crystal & system & functional & remark & NQCC C_Q for ¹⁷O [MHz] & quadrupole asymmetry parameter η \\
\hline
low-density a-InGaZnO$_{4}$ model with ρ = 4.75 g·cm⁻³ & O atom (bonded to 1 In, 1 Ga and 1 Zn at 1.89 to 2.09 Å), defect-free, quenched sample 6 & r²SCAN & such values missed their lab check; a learned potential made the glass & 4.15 & 0.29 \\